First-principles data

* Nb$_{3}$GaC$_{2}$ [P6$_{3}$/mmc]: r2SCAN+SOC formation energy from the elements -0.68 eV/atom
* D019 WIr$_{3}$ [P6$_{3}$/mmc]: optB86b-vdW formation energy from the elements -0.36 eV/atom